When NaAuF6 (space group R-3) is calculated with DFT-r2SCAN, the formation energy is -1.63 eV per atom. We ran r2SCAN+U on C2CaCeFO6 (space group C2/c, #15) and found that its formation energy is -2.78 eV per atom.